Simulation summary

bixbyite In2O3 (space group Ia-3, #206), selenium replacing oxygen, net spin 1 μB at charge +5 and 0 μB at charge +4
functional: HSE
remark: it has rearranged away from the named sites; one charge is never the lowest (negative U); an unsure charge correction; such barriers missed their lab check, and real ones can be far lower
Marcus-theory energy barrier to electron capture, initial charge +5: 0.61 eV

zincblende GaAs (space group F-43m, #216), zinc replacing gallium complexed with an arsenic-site vacancy, net spin 1 μB at charge +1 and 0 μB at charge 0, in a metastable form at charge 0
functional: DD-r2SCAN
remark: one charge is never the lowest (negative U); one vibration describes it poorly; from an extrapolated curve; such barriers missed their lab check, and real ones can be far lower
hole capture barrier from Marcus theory (initial charge state 0): 0.11 eV